- NbSi2 [P6222], B_i center, B2H6/H2 atmosphere at 1 bar per gas, in the absence of compound formation: RPBE on rescaled r2SCAN geometries (remark: not checked against measurements) log10 of the solubility in B atoms per host atom (100 °C) -8.2, log10 of the solubility in B atoms per host atom (400 °C) -2.5